YMg (110) on a NiSi3P4 (102) substrate / r²SCAN+rVV10 with HSE06 band edges (remark: this method failed a lab check: a barrier's change between two metals on one substrate) / electron barrier 0.39 eV / hole barrier 0.52 eV